Computed values

crystal	functional	log10 of the forward rate constant in s⁻¹ at 200 °C, per site at unit coverages	log10 of the forward rate constant in s⁻¹ at 300 °C, per site at unit coverages	log10 of the forward rate constant in s⁻¹ at 400 °C, per site at unit coverages	log10 of the site-normalized backward rate constant in s⁻¹ at unit coverages, 300 °C
the reaction (EtCp)* + O* → cyclo[C(CHCH3)CHCHCHCH]* + OH* on Ru(0001)	harmonic transition-state theory on RPBE//rev-vdW-DF2	-0.2	2.1	3.8	3.7